DFT results

C (Fd-3m), interstitial C, charge +1, spin 1/2, about D2 symmetry, nucleus: C with 4 C at 1.52 to 1.55 Å, 2.45 Å from the atom with the most spin, mean of 4 alike by PBEsol on HSE06 geometries → ¹³C isotropic hyperfine parameter a<sub>iso</sub> 5.83 MHz, dipolar ¹³C hyperfine coupling constant T (A∥ = a<sub>iso</sub> + 2T) 0.72 MHz, atomic spin population (Voronoi partitioning) 0.002 electrons
SiO<sub>2</sub> on polar GaN surfaces, N atom (bonded to 1 H at 1.01 Å and 3 Ga at 1.95 to 1.96 Å; bonded to the added H; 3.5 Å into the GaN from the interface at the N face (000-1) of GaN) at interstitial H (charge +1; 2.5 Å into the GaN from the interface at the N face (000-1) of GaN) in a stack by PBEsol ΔSCF on HSE06 geometries (remark: atoms' shifts narrowly missed their lab check; one small model of the interface) → ΔBE(N 1s) vs. the interior average of defect-free GaN 1.14 eV, N 1s ΔBE (initial-state part, ref. mean BE inside GaN without the defect) 0.74 eV, screening contribution to the N 1s core-level shift, referenced to the average inside the GaN without the defect 0.40 eV
bixbyite indium oxide (Ia-3, #206), germanium–fluorine complex (Ge<sub>In</sub>–F<sub>i</sub>), in its lowest form at each charge by HSE06 (remark: not checked against measurements) → lowest eigenvalue of the elastic dipole tensor in charge state 0 (positive for lattice expansion) -9.6 eV, middle principal value of the elastic dipole tensor P<sub>ij</sub> at q = 0 (positive = expands the crystal) -4.1 eV, maximum eigenvalue of the elastic dipole tensor P<sub>ij</sub> for q = 0 (positive = expansive) -0.2 eV
layered hexagonal (held flat) Al0.75Sc0.25N with Ca on 18.8% of the cation sites and compensating vacancies on 6.25% of the N sites, stress-free, one quasi-random Al27Sc12Ca9N45 cell by r2SCAN+rVV10 (remark: not checked against measurements) → relative energy with respect to the wurtzite phase 26.2 meV per formula unit
(101) surface of α-cristobalite SiO<sub>2</sub> with 4.9 Q³ silanols per nm², reaction O-H* + SiMe3(NHSiMe3) → O-SiMe2(NHSiMe3)* + CH4 (first ligand exchange), 1.63 nm² cell by r2SCAN+rVV10 → TS bond length of the new H-C bond 1.24 Å, TS bond length of the new Si-O bond 2.23 Å, TS bond length of the scissile O-H bond 1.41 Å, TS bond length of the scissile Si-C bond 2.20 Å, lower bound on the magnitude of the TS imaginary frequency 565 cm^-1
4H-silicon carbide, sodium-on-carbon substitution (NaC), on the 2b site with 4 Si neighbours at a mean 1.88 Å by HSE06 → d<sub>min</sub>(Na–Si), q = 0 2.35 Å, displacement of Na from the lattice site in charge state 0 0.94 Å, d<sub>min</sub>(Na–C), q = -1 2.35 Å, displacement of Na from the lattice site in charge state -1 0.92 Å
single gas-phase pair of neutral Ru and Xe atoms, lowest electronic state found, relative to the separate atoms by scalar-relativistic CCSD(T) (remark: not checked against measurements) → interaction energy at a separation of 0.35 Å 8935.2 eV, interaction energy at a separation of 0.4 Å 6175.0 eV, interaction energy at a separation of 0.45 Å 4466.4 eV, interaction energy at a separation of 0.5 Å 3324.0 eV, interaction energy at a separation of 0.6 Å 1898.0 eV, interaction energy at a separation of 0.8 Å 666.6 eV
Ru(tmm)(CO) adsorbed on Al-terminated RuAl(100), tmm: trimethylenemethane by rev-vdW-DF2 (remark: this method missed its lab check) → E<sub>form</sub> using solid Ru and CH<sub>4</sub>, H<sub>2</sub>O and H<sub>2</sub> gases as references 4.49 eV
NiCp adsorbed on Al/Ni-terminated NiAl(110) precovered with 0.6 Ni(Cp) per nm², 1.64 nm² cell by rev-vdW-DF2 → total net Bader charge summed over the adsorbate atoms -0.59 e, ΔWF on adsorption -0.18 eV, highest harmonic wavenumber of the adsorbate 3150 cm^-1
the reaction CH2COH* → CHCOH* + H* on Ni(111) by r2SCAN+rVV10//rev-vdW-DF2 (remark: not checked against measurements) → energy of reaction with all species adsorbed separately -0.61 eV
the gas-phase ligand exchange Nb(CH3)3Cl2 + AlH3 → NbH(CH3)3Cl + AlH2Cl by ωB97X-D3(BJ) → distance between the Nb and Cl atoms of the reacting bond in the first reactant 2.32 Å, Mayer bond order of the first reactant's reacting niobium–chlorine bond 1.15, q<sub>Hirshfeld</sub>(Nb) in the first reactant 0.79 e, d(Al–H) of the reacting bond in the second reactant 1.59 Å, Mayer bond order of the reacting Al-H bond in the second reactant 0.95, charge on the aluminum centre in the second reactant by Hirshfeld partitioning 0.49 e
gas-phase dissociation MoO2Cl(OtBu) → MoOCl(OtBu) + O by PBE0-D3(BJ)//ωB97X-D3(BJ) (remark: not checked against measurements) → energy required to break the bond at T = 0 K 6.15 eV